Computed values

Cs2Zn2SbP in P-6m2, #187 by r²SCAN → volumetric mass density 4.649 g cm⁻³, average distance from each atom to its closest neighbor 2.949 Å, unit cell dimension a 4.364 Å, lattice parameter c 11.89 Å, average Sb-site bond length (3 nearest neighbors) 2.520 Å
BeCuSn2As4 in I-4, #82 by r²SCAN → volumetric mass density 5.499 g cm⁻³, average distance from each atom to its closest neighbor 2.375 Å, unit cell dimension a 5.640 Å, lattice parameter c 11.57 Å, average Cu-site bond length (4 nearest neighbors) 2.363 Å
Hf3PbO in Cmcm by PBEsol → volumetric mass density 14.18 g cm⁻³, average distance from each atom to its closest neighbor 2.392 Å, unit cell dimension a 3.261 Å, cell parameter along the b axis 11.66 Å, lattice parameter c 9.349 Å, average Hf-site bond length (2 nearest neighbors) 2.261 Å
Ta7Cu6 in R-3m, #166 by r²SCAN → volumetric mass density 14.09 g cm⁻³, average distance from each atom to its closest neighbor 2.577 Å, unit cell dimension a 4.961 Å, lattice parameter c 27.34 Å, average Cu-site bond length (12 nearest neighbors) 2.713 Å